crystal; symmetry; case; theory; remark; aluminum-27 nuclear quadrupole coupling eQV_zz/h [MHz]; net spin within the atom's Voronoi cell [electrons]
alpha-Al2O3; -; aluminum-site vacancy, charge -1, spin 1, about C1 symmetry, nucleus: Al with 6 O at 1.84 to 1.99 Å, 1.87 Å from the atom with the most spin, mean of 2 alike; DD-PBE0 on HSE06 geometries; -; -2.19; -0.004
wurtzite AlN; P63mc; interstitial C, charge 0, spin 1, about Cs symmetry, nucleus: Al with 4 N at 1.92 to 1.96 Å, 2.49 Å from the atom with the most spin; PBEsol on HSE06 geometries; the ground state is unsure; 4.33; 0.026